Calculations on CsCl-type GaIr [Pm-3m, #221] with r²SCAN yield a density of 15.69 g/cm³, a cohesive energy of 5.41 eV/atom and a states at Fermi level of 0.256 per eV per atom.
Calculations on AuInHfF6 [P-42m] with r²SCAN yield a formation energy of -2.95 eV per atom.
Calculations on CoNiSi4 [P4/mmm, #123] with r²SCAN yield a formation energy of -0.42 eV per atom.
With r²SCAN, we obtain for HoVO4 [P21/c] (remark: 4f moments left out) a magnetic moment of 0.00 μB per atom.
With r2SCAN+rVV10, we obtain for Ni2Sc2Te5 [C2/m, #12] a density of 6.00 g/cm³, an energy above competing phases of 52 meV/atom, a cohesive energy of 4.26 eV/atom and a states at Fermi level of 0.36 per eV per atom.
In the lab, CoSi (P213) shows a work function of 4.87 eV (polycrystal). Calculations on FeSi-type CoSi (100) (no spin) with r²SCAN yield a work function of 4.56 eV.
Calculations on CaCdSe2 [P3m1, #156] with r²SCAN yield a formation energy of -1.43 eV per atom.
Calculations on Ti2Ni3Bi3 [Cm] with r2SCAN+rVV10 yield a volume of 19.6 Å³ per atom.
With r²SCAN, we obtain for HfNa3O5Tb [C2/m, #12] a volume of 13.0 Å³ per atom.
Calculations on AgAuIn2Te4 [P-42m, #111] with r2SCAN+rVV10 yield a volume of 33.5 Å³ per atom.
Calculations on As2Li2Mg [P4/mbm, #127] with r2SCAN+rVV10 yield a magnetic moment of 0.00 μB per atom.
With r²SCAN, we obtain for IrKO4 [I4_1/a, #88] a magnetic moment of 0.00 μB per atom.
With r²SCAN, we obtain for the (211) surface of Ta4Mn5CoAl2 [Amm2] a surface energy of 2.71 J/m².
With r²SCAN, we obtain for O6Sr2TaYb [P2_1/c, #14] (remark: the magnetic order is undecided) a magnetic moment of 0.00 μB per atom.
Calculations on CO3Sr [P6_3/m, #176] with a fit to the RPA's screening (on r2SCAN's bands) yield an inverse range of the screening of 1.34 Å⁻¹.
Calculations on B2Be3Si [Ia-3, #206] with HSE yield a calculated least direct gap of 0.49 eV.
With r2SCAN+rVV10, we obtain for AgNdRaTe3 [Cmcm, #63] (remark: 4f moments left out) a magnetic moment of 0.00 μB per atom.
Calculations on IrO6Pt2 [P2/m, #10] with r²SCAN yield a density of 11.72 g/cm³, an energy above competing phases of 8 meV/atom, a cohesive energy of 4.67 eV/atom and a states at Fermi level of 0.17 per eV per atom.
Calculations on Fe4Nb18O51 [C2/m, #12] with r²SCAN yield a formation energy of -2.67 eV per atom.
With r2SCAN+U, we obtain for Sr2LaCoO5 [Pmma] a formation energy of -2.78 eV per atom.
Calculations on Zn2BeSe3 [P31] with HSE yield a calculated least direct gap of 3.20 eV and a calculated band gap with spin-orbit coupling of 3.07 eV.
Calculations on CdPb2As2 [R-3m] with r2SCAN+rVV10 yield a density of 8.38 g/cm³, an energy above competing phases of 5 meV/atom, a cohesive energy of 2.86 eV/atom and a states at Fermi level of 0.07 per eV per atom.
Calculations on LaNbSn2 [C2/m, #12] with r²SCAN yield a density of 7.35 g/cm³, an energy above competing phases of 62 meV/atom, a cohesive energy of 4.77 eV/atom and a states at Fermi level of 0.53 per eV per atom.
With r2SCAN+rVV10, we obtain for Se3Si2 [R-3, #148] a magnetic moment of 0.00 μB per atom.
In the lab, O2Pd (rutile, P42/mnm) shows a density of 7.44 g/cm³ (powder, pycnometric). With r²SCAN, we obtain for O2Pd [Pbcn, #60] a density of 7.33 g/cm³ and a cohesive energy of 3.69 eV/atom.
With r²SCAN, we obtain for ZrNbN2 [R-3m] a bulk modulus of 291 GPa.
With r²SCAN, we obtain for RuScSn2 [Pnma, #62] a density of 7.79 g/cm³, an energy above competing phases of 107 meV/atom, a cohesive energy of 4.60 eV/atom and a states at Fermi level of 0.44 per eV per atom.
With r2SCAN+rVV10, we obtain for BrCrPo [P2_1/m, #11] a formation energy of -0.61 eV per atom.
Calculations on Si3Ta10 [Fmmm, #69] (no spin) with r2SCAN+rVV10 yield a density of 14.49 g/cm³, a cohesive energy of 7.89 eV/atom and a states at Fermi level of 0.568 per eV per atom.
Calculations on Fe2Pa [Fd-3m, #227] with r²SCAN yield a density of 12.20 g/cm³, an energy above competing phases of 14 meV/atom, a cohesive energy of 5.24 eV/atom and a states at Fermi level of 0.94 per eV per atom.
Calculations on AlBaNaO6W [P6_3mc, #186] with r²SCAN yield a density of 6.11 g/cm³, an energy above competing phases of 133 meV/atom and a cohesive energy of 5.89 eV/atom.
With r2SCAN+rVV10, we obtain for FeP3Ru [Pmn2_1, #31] a density of 6.29 g/cm³, an energy above competing phases of 21 meV/atom, a cohesive energy of 5.04 eV/atom and a states at Fermi level of 0.03 per eV per atom.